Calculated properties

compound & symmetry & case & functional & remark & electron effective mass m* [m_0] \\
\hline
Ca2WMoO8 & C2 & ε_biax = +0.5% in the (010) plane & PBE & doubtful & 4.65 \\